Simulation summary

| Crystal | Symmetry | System | Theory | Remark | Enthalpy of formation [eV/atom] |
|---|---|---|---|---|---|
| Ba2TiO3F2 | P4/nmm, #129 | - | SevenNet-l3i5 (machine-learned potential) | - | -3.35 |
| ordered PtNiGe0.5Si1.5 | Pm, #6 | - | MACE-MPA-0 (machine-learned potential) | - | -0.54 |
| W3CrB4 | Imm2, #44 | - | DFT-r2SCAN | - | -0.36 |
| AlGaSSe2 | P43, #78 | - | optB88-vdW | doubtful: it includes the strain energy of another functional's geometry | -0.79 |
| Sn3Se4 | P21/c, #14 | - | DFT (LDA) | doubtful: it includes the strain energy of another functional's geometry | -0.30 |
| Sr2MgAl3 | Cm, #8 | - | optB88-vdW | doubtful: it includes the strain energy of another functional's geometry | -0.30 |
| Mn2Ag2AsS6 | C2/c, #15 | - | DFT-HSE06 | doubtful: it includes the strain energy of another functional's geometry | -0.26 |
| IrCo3Ag | R3m, #160 | - | DFT-r2SCAN | doubtful | 0.20 |
| TaTi3P2 | I4mm, #107 | - | RPA@r²SCAN | - | -0.94 |
| AuNbS3 | P21/m, #11 | - | MS0 | doubtful: it includes the strain energy of another functional's geometry | -0.60 |
| tetrafluorobenzene | P21/c, #14 | - | DFT (LDA) | - | -0.69 |
| SrPdMnGe2 | I-4m2, #119 | - | MACE-MPA-0 (machine-learned potential) | - | -0.53 |
| C2H6Cd | P21/c, #14 | - | PET-OMat-S (machine-learned potential) | doubtful: it includes the strain energy of another functional's geometry | -0.05 |
| Ag2MgSnSe2Te2 | C2, #5 | - | DFT-HSE06 | - | -0.51 |
| MgZrTe2 | P63/mmc, #194 | - | optB88-vdW | - | -0.84 |
| Hf2SnSSe5 | P3m1, #156 | - | DFT (LDA) | doubtful: it includes the strain energy of another functional's geometry | -1.04 |
| LaPt12B6 | R-3m, #166 | - | DFT-PBEsol | - | -0.34 |
| BiCuHf2N4 | Cmcm, #63 | - | WC | - | -0.95 |
| La2Au2Cu | C2/m, #12 | - | r²SCAN+SOC | doubtful: it includes the strain energy of another functional's geometry | -0.72 |
| ZrTeSe | P1 | P1 order with 67% unlike pairs | DFT-r2SCAN | doubtful: it includes the strain energy of another functional's geometry | -1.15 |
| AlSc6InN8 | C2/m | - | PET-OMat-S+D3(BJ) (machine-learned potential) | - | -1.70 |
| La2Pd | Pnma, #62 | - | PET-OMat-S (machine-learned potential) | - | -0.54 |
| Ca3FeN3 | Cmcm, #63 | - | SCAN+rVV10 | doubtful: it includes the strain energy of another functional's geometry | -1.00 |
| Fe4PtPd2Ni3 | P4mm, #99 | - | DFT-PBEsol | - | -0.02 |